Simulation summary

Formula & Symmetry & Method & Remark & Result \\
\hline
CsMnSe$_2$ & I-4m2 & PET-OMat-S (machine-learned potential) & without LO-TO splitting & maximum zone-center phonon frequency (no LO-TO splitting) 219 1/cm \\
HfNb$_4$ & C2/m & PBEsol+DMFT & - & long-time d-shell moment in the paramagnet (maximum over sites) 0.132 μ_B; instantaneous d-shell moment (maximum over sites) 1.746 μ_B; m*/m$_{band}$ 1.097 \\